Simulation summary

Compound  Symmetry  Theory  Minimum optical phonon frequency ω_min at the Γ point (imaginary modes negative) [cm^-1]
YScTe3  P21/m  PET-OMAD-S (machine-learned potential)  32.67
half-Heusler ZrNiGe  F-43m  PBEsol  217.6